Computed values

With DFT-HSE06, we obtain for Cu3Er3Sb4 in I-43d, #220 (remark: 4f levels left out) a computed least direct gap of 0.73 eV, a computed band gap with spin-orbit coupling of 0.55 eV and a computed least direct gap with spin-orbit coupling of 0.65 eV.
Calculations on F9Mg2SnTl3 in P-3m1, #164 with DFT-HSE06 yield a computed least direct gap of 4.31 eV, a computed band gap with spin-orbit coupling of 3.99 eV and a computed least direct gap with spin-orbit coupling of 4.07 eV.
With DFT-HSE06, we obtain for IrO6SrV in C2, #5 a computed least direct gap of 1.88 eV.
Calculations on F9MnRb3Zn2 in P-3m1, #164 with DFT-HSE06 yield a computed least direct gap of 4.90 eV.
Calculations on BaCoF6Na in P2_1/c, #14 with r2SCAN+U yield a computed least direct gap of 2.76 eV.
Calculations on At2InTl in R-3m, #166 with DFT-HSE06 yield a computed least direct gap of 1.48 eV, a computed band gap with spin-orbit coupling of 1.02 eV and a computed least direct gap with spin-orbit coupling of 1.02 eV.
With DFT-HSE06, we obtain for C14H10Cu2N6O in Pc, #7 a computed least direct gap of 2.20 eV and a computed band gap with spin-orbit coupling of 2.15 eV.
Calculations on CaCl5Cs2Li in Cmc2_1, #36 with r2SCAN+rVV10 yield a computed least direct gap of 5.57 eV.